{"formula": "ordered Ba₁.₅Ca₀.₅WO₃F₄", "sg": "P1", "xc": "DFT (PBEsol)", "remark": "doubtful: the cell and its end members may not have kept one structure", "formation energy referenced to the Cc phases of Ba₂WO₃F₄ and Ca₂WO₃F₄ [meV per atom]": 8.733}